- zinc-blende BP in F-43m, hydrogen in an interstitial position, in the q = +1 charge state: r²SCAN (remark: rough, as an atom is too loosely held to be harmonic; its structure depends on the supercell's size) spring constant for stretching between hydrogen and the closest boron atom 7.5 eV/Å², spring constant for stretching between hydrogen and the closest phosphorus atom 10.3 eV/Å², H–P stretching force constant for the 2nd nearest P atom 2.1 eV/Å², H–B stretching force constant for the 2nd nearest B atom 1.6 eV/Å², H–B bond-stretching force constant k (3rd closest B atom) 1.6 eV/Å²